Au₃BeAl₅ in Imm2 by r2SCAN => magnetic moment 0.00 μB per atom